Computed values

| formula | space group | case | functional | energy relative to the unstrained cell [meV/atom] | mean in-plane stress, positive in tension [GPa] |
|---|---|---|---|---|---|
| GaB2P3 | Cmc21 | +1.2% (100) biaxial strain | CHGNet 0.3.0 (machine-learned potential) | 1.899 | 1.604 |
| InAlN2 | Pmc21 | +0.8% (001) biaxial strain | DFT-LDA | 1.703 | 2.717 |
| Fe2Co3Pt | Cmmm | +1.6% biaxial strain in the (100) plane | EAM (force field) | 6.669 | 5.611 |
| RuNi | R-3m | +3% biaxial strain in the (0001) plane, other dimensions held | SevenNet-0 (machine-learned potential) | 39.86 | 15.55 |